GaLa2KO5 [I4/mcm, no. 140] | DFT-r2SCAN | nearest neighbours (Ga–O) 1.85 Å | nearest neighbours (La–O) 2.36 Å | nearest neighbours (K–O) 2.82 Å
SnFeMgLaO6 [Pc, no. 7] | r2SCAN+U shifted to the HSE06 gap | refractive index at 589 nm (at 46° from c) 2.11 | refractive index at 589 nm (along b) 2.13 | refractive index at 589 nm (at 12° from a) 2.13